Calculated properties

HSE06 gives the Ti–H complex (Ti_Hf–H_i) in monoclinic HfO2 [P21/c, #14] (charge 0, spin 1/2, about C1 symmetry, nucleus: Hf with 7 O at 2.04 to 2.24 Å, 3.51 Å from the atom with the most spin) (remark: hardly checked against measurements for such a metal; the isotropic part lacks core polarization) an isotropic ¹⁷⁷Hf hyperfine coupling a of 5.52 MHz and an axial ¹⁷⁷Hf hyperfine coupling b (A∥ = a + 2b) of 0.21 MHz.